DFT (LDA) run on GaB₃N₂P₂, two-dimensional structure, in-plane uniaxial ε = -1%, ⊥ shortest lattice translation finished: calculated lowest direct bandgap = 2.065 eV
TASK run on monoclinic Zr₃Pt₂Si₄ (C2/m), (010)-plane biaxial strain: +1.5% finished: reflectance (589 nm) = 53.23 %, 589 nm refractive index = 3.454, optical constant k at λ = 589 nm = 3.115, 193 nm refractive index = 2.012, optical constant k at λ = 193 nm = 2.118
DFT-r2SCAN run on Hg3S2Se (P63mc), +2% biaxial strain in the (0001) plane finished: energy relative to the unstrained structure = 5.768 meV per atom, ⟨σ∥⟩ (tension positive) = 1.706 GPa
DFT-r2SCAN run on Ti (P6/mmm), +1% uniaxial strain along [0001] finished: a = 4.560 angstrom, c = 2.852 angstrom, mass per unit volume = 4.642 g cm⁻³, mean NN distance = 2.706 angstrom, shortest Ti–neighbor distance in the first coordination shell = 2.633 angstrom, d_max from Ti to its first coordination shell = 2.994 angstrom [experimental value: Ti (omega, P6/mmm): a = 4.614, c = 2.832 Å (polycrystal, metastable phase retained after 11 GPa shock, high purity, neutron diffraction); unstrained Ti (P63/mmc): density = 4.5 g/cm³ (wire)]
PET-OMAD-S (machine-learned potential) run on tetragonal Cu₂GeAs₂ (I4̄2d) finished: ΔHf = 0.16 eV per atom
r2SCAN-L run on hexagonal MnNiSn (P6₃/mmc) finished: net magnetization = 1.16 Bohr magnetons per atom
DFT-r2SCAN run on tetragonal ordered Sn₀.₅Si₆.₅Pb (P4̄2m) finished: mass per unit volume = 4.069 g cm⁻³, mean NN distance = 2.422 angstrom, a = 5.667 angstrom, c = 11.41 angstrom, average nearest-neighbor distance at the 4-coordinate Pb site = 2.592 angstrom
evGW0@r2SCAN run on trigonal SiSe₂ (P3̄m1) finished: calculated lowest direct bandgap = 2.069 eV
SevenNet-0 (machine-learned potential) run on tetragonal CaCoNiSi₂ (I4̄m2) finished: volume per atom = 15.2 Å^3/atom
DFT-PBEsol run on tetragonal Sr₃Sc₂O₇ (I4/mmm) finished: reflectance (589 nm) = 1.487 %, 589 nm refractive index = 1.147, optical constant k at λ = 589 nm = 0.218, 193 nm refractive index = 2.359, optical constant k at λ = 193 nm = 0.964
revTPSS run on BaCaSn2O6 (P4/mmm) finished: calculated band gap = 1.50 eV
DFT-r2SCAN run on orthorhombic VNiSi (Pnma), (010)-plane biaxial strain: -3% finished: volume per atom = 11.7 Å^3/atom
DFT-PBEsol run on orthorhombic Hf₃ScGe₄Sb₄ (Fmm2) finished: volume per atom = 20.3 Å^3/atom
TPSS run on FeRhCo2 (P4/mmm) finished: DOS within ~0.2 eV of EF = 1.093 states/eV per atom, avg. Fermi velocity vF = 3.254 10⁵ m/s, spin polarisation near the Fermi level = -41.32 %, max. atomic spin moment ms = 2.772 μB
PET-OMat-S (machine-learned potential) run on trigonal PtIr₂Si₂ (P3̄m1) finished: ΔHf = -0.58 eV per atom
DFT-PBEsol run on NaScTi2O6 (R3) finished: volume per atom = 10.8 Å^3/atom